DFT results

Q: What does r²SCAN give for Ba5CaSi12 (R3m) (middle pair) (remark: doubtful: the result may have an error that comes from the set-up or the analysis)?
A: The pair interaction energy E_int (negative values indicate attraction) is -0.025 eV.

Q: What does PET-OMAD-S (machine-learned potential) give for HfSc8Ge3N3 (P1) (close pair)?
A: The pair interaction energy E_int (negative values indicate attraction) is 0.064 eV.

Q: What does HSE06+D3(BJ) give for Bi3Sb3O3AsS5 (Cmm2) (middle pair) (remark: doubtful: it includes the strain energy of another functional's geometry)?
A: The pair interaction energy E_int (negative values indicate attraction) is 0.995 eV.

Q: What does HSE12 give for Al2In13Ga9Se24 (P31m) (middle dopant–dopant configuration) (remark: doubtful: it includes the strain energy of another functional's geometry)?
A: The pair interaction energy E_int (negative values indicate attraction) is 0.160 eV.

Task: estimate the TPSS result for Nb2Pt2S7Br (P3m1) (middle dopant–dopant configuration) (remark: doubtful: it includes the strain energy of another functional's geometry).
Answer: pair interaction energy E_int (negative values indicate attraction) 0.995 eV

Task: estimate the HSE06 result for Nb9AlB17 (C2/m) (two widely spaced dopants) (remark: doubtful: it includes the strain energy of another functional's geometry).
Answer: pair interaction energy E_int (negative values indicate attraction) -0.414 eV

Q: What does HSE06 give for Ba7Tl12Zn2S14 (P1) (middle dopant–dopant configuration) (remark: doubtful: it includes the strain energy of another functional's geometry)?
A: The pair interaction energy E_int (negative values indicate attraction) is -0.543 eV.

Q: What does GFN1-xTB (tight binding) give for Ge7SbSi16 (C2/m) (two dopants in close proximity)?
A: The pair interaction energy E_int (negative values indicate attraction) is -0.153 eV.

Task: estimate the HSE06 result for Hf4PtAu7Al4 (Imm2) (middle dopant–dopant configuration) (remark: doubtful: it includes the strain energy of another functional's geometry).
Answer: pair interaction energy E_int (negative values indicate attraction) 0.178 eV

Q: What does PBEsol give for K3Na3Pt3SbTe5 (P1) (two widely spaced dopants) (remark: doubtful: the reference from which the result counts may be unsound)?
A: The pair interaction energy E_int (negative values indicate attraction) is -0.032 eV.

Q: What does HSEsol+SOC give for Sb12P2Se14Te7 (P1) (close pair) (remark: doubtful: it includes the strain energy of another functional's geometry)?
A: The pair interaction energy E_int (negative values indicate attraction) is 0.051 eV.

Task: estimate the HSE06 result for Pb8Sn4S9BrSe2 (Cm) (two dopants in close proximity) (remark: doubtful: it includes the strain energy of another functional's geometry).
Answer: pair interaction energy E_int (negative values indicate attraction) 0.103 eV

Q: What does PBEsol give for Ga5SnP2As2Sb2 (Cm) (two widely spaced dopants)?
A: The pair interaction energy E_int (negative values indicate attraction) is -0.104 eV.

Q: What does PET-OMAD-S (machine-learned potential) give for Hf8AgAu7In8 (Fmm2) (close pair)?
A: The pair interaction energy E_int (negative values indicate attraction) is -0.001 eV.

Q: What does HSE06 give for Mg2Zr4In9Pb (Cm) (two dopants in close proximity) (remark: doubtful: it includes the strain energy of another functional's geometry)?
A: The pair interaction energy E_int (negative values indicate attraction) is -0.052 eV.

Q: What does vdW-DF-cx give for Sc4In2Al2ON7 (R3m) (two widely spaced dopants) (remark: doubtful: it includes the strain energy of another functional's geometry)?
A: The pair interaction energy E_int (negative values indicate attraction) is 0.492 eV.

Task: estimate the PET-OMat-S (machine-learned potential) result for Bi6O3GeS5 (Cm) (far pair) (remark: doubtful: it includes the strain energy of another functional's geometry).
Answer: pair interaction energy E_int (negative values indicate attraction) -0.929 eV

Task: estimate the HSE12s result for Ta3Re3S11Cl (P1) (middle pair) (remark: doubtful: it includes the strain energy of another functional's geometry).
Answer: pair interaction energy E_int (negative values indicate attraction) 0.744 eV

Q: What does HISS give for Mg8C8GeN15 (R3m) (close pair) (remark: doubtful: it includes the strain energy of another functional's geometry)?
A: The pair interaction energy E_int (negative values indicate attraction) is -3.557 eV.

Q: What does optB86b-vdW give for In6SnP4As2Sb (C2) (two dopants in close proximity) (remark: doubtful: it includes the strain energy of another functional's geometry)?
A: The pair interaction energy E_int (negative values indicate attraction) is -0.027 eV.

Task: estimate the rev-vdW-DF2 result for Sr7CaSb2As2 (Imma) (far pair) (remark: doubtful: it includes the strain energy of another functional's geometry).
Answer: pair interaction energy E_int (negative values indicate attraction) -0.028 eV

Task: estimate the HSE06 result for Na3Fe3Se6H2O22 (P1) (close pair) (remark: doubtful: it includes the strain energy of another functional's geometry).
Answer: pair interaction energy E_int (negative values indicate attraction) -0.184 eV

Task: estimate the optB88-vdW result for Sr2TaNb4CO8 (Imma) (two dopants in close proximity) (remark: doubtful: it includes the strain energy of another functional's geometry).
Answer: pair interaction energy E_int (negative values indicate attraction) 1.177 eV

Task: estimate the rev-vdW-DF2 result for Ca3Zr3Te3S2O16 (P1) (two widely spaced dopants) (remark: doubtful: it includes the strain energy of another functional's geometry).
Answer: pair interaction energy E_int (negative values indicate attraction) 0.008 eV

Task: estimate the PET-OMat-S (machine-learned potential) result for WV2O5N (Cm) (middle dopant–dopant configuration).
Answer: pair interaction energy E_int (negative values indicate attraction) 0.070 eV

Q: What does r2SCAN+rVV10 give for Mg2FeCu7In2 (Cmm2) (two dopants in close proximity) (remark: doubtful: it includes the strain energy of another functional's geometry)?
A: The pair interaction energy E_int (negative values indicate attraction) is -0.132 eV.

Q: What does r2SCAN-L give for Mg10NiRh7Bi2 (I4/mmm) (two dopants in close proximity) (remark: doubtful: it includes the strain energy of another functional's geometry)?
A: The pair interaction energy E_int (negative values indicate attraction) is 0.031 eV.

Task: estimate the SevenNet-l3i5 (machine-learned potential) result for Cs3Li3Fe3AsS5 (P1) (middle dopant–dopant configuration).
Answer: pair interaction energy E_int (negative values indicate attraction) 0.141 eV

Q: What does PET-OMat-S (machine-learned potential) give for Ni6V6O19Cl2 (P1) (close pair) (remark: doubtful: the cells may differ in a second way, such as a distortion that only some of them made, so their differences needn't come from the stated change)?
A: The pair interaction energy E_int (negative values indicate attraction) is -0.307 eV.

Task: estimate the HSE06 result for an ultrathin sheet of Zr6PS9Te2 (two dopants in close proximity) (remark: doubtful: it includes the strain energy of another functional's geometry).
Answer: pair interaction energy E_int (negative values indicate attraction) -1.160 eV

Task: estimate the N12 result for Y3Ag3Al7Ge (P1) (far pair) (remark: doubtful: it includes the strain energy of another functional's geometry).
Answer: pair interaction energy E_int (negative values indicate attraction) 0.019 eV

Task: estimate the HSE06 result for Zn13Fe2S6Se9 (P1) (two dopants in close proximity) (remark: doubtful: the reference from which the result counts may be unsound).
Answer: pair interaction energy E_int (negative values indicate attraction) -0.010 eV